Calculated properties

[PBE+D3(BJ)] Ge2CO2 (I-4m2, No. 119), 2D sheet, 5 layers: theoretical band gap = 1.5 eV
[PET-OMAD-S (machine-learned potential)] Cd4Zn2SeSTe4 (C2, No. 5): transverse speed of sound in a polycrystal = 1.691 km/s, elastic Debye temperature = 183.4 K
[optB86b-vdW] H4MnO2BrCl (Cm) (remark: not the ground state; doubtful): electron effective mass = 2.23 electron masses
[DFT (PBE)] NaAg3Ge2S6 (P1) (remark: doubtful: the cell and its end members may not have kept one structure): energy of mixing from Ag2GeS3 and Na2GeS3 in the Cmc21 structure = 3.660 meV/atom